Computed values

Within MACE-MPA-0 (machine-learned potential), Fe5Zn (space group Cmmm, no. 65) is found to have a lowest ω_opt(Γ) (< 0 if imaginary) of 96.58 cm-1.